r2SCANh gives Sc6WN8 (Fm-3m, #225) a theoretical VBM–CBM gap of 1.33 eV.
DFT (r2SCAN) predicts that Pb15MoO16 (I4mm, #107) (remark: the magnetic order is undecided) has a highest magnetic moment on any atom of 1.82 μB, a saturation magnetisation μ_0M_s of 0.07 T and an energy by which FM order is favored over the best competing order of 0.3 meV per magnetic atom.
an optimally tuned hybrid (PBE-based) predicts that orthorhombic BaZn2As2 has a tuned short-range exact-exchange admixture of 24.6 % and a Wannier spread Ω of the orbital used for tuning of 4.05 Å².
DD-RSH-CAM with spin-orbit coupling predicts that ZnBe2O3 (Cmc2_1, #36) has a theoretical difference between the lowest direct and fundamental band gaps (E_dir − E_g) in DD-RSH-CAM of 0.00 eV.